Calculated properties

rutile (TiO2), W replacing Ti (WTi), charge 0, spin 1, about Cs symmetry, nucleus: Ti with 6 O at 1.88 to 2.01 Å, 2.89 Å from the atom with the most spin; hybrid DFT (HSE06) (remark: hardly checked against measurements for such a metal; much of the isotropic part may be the PAW potential's error; the orbital term is left out, and may be large); isotropic hyperfine parameter a for ⁴⁷Ti: 0.16 MHz
BN in F-43m, Ti on B's site, charge -1, spin 1, about Td symmetry, nucleus: Ti with 4 N at 1.89 Å, part of the defect and with the most spin; hybrid DFT (HSE06) (remark: transition-metal guests' couplings missed their lab check; much of the isotropic part may be the PAW potential's error; the orbital term is left out, and may be large); isotropic hyperfine parameter a for ⁴⁷Ti: 31.4 MHz